Task: estimate the HSE result for an P atom on the Si site of a Si dangling bond backed by three N, near the interface of Si3N4 on the polar faces of Al0.25Ga0.75N (1.0 Å deep in a-Si3N4 on N-face Al0.25Ga0.75N (000-1), interface 2) (remark: one site in one model; one charge is only metastable; the glass itself may hold the carrier; this method missed its lab check).
Answer: thermodynamic charge transition level ε(-1/-2) referenced to the Al0.25Ga0.75N valence band maximum 3.85 eV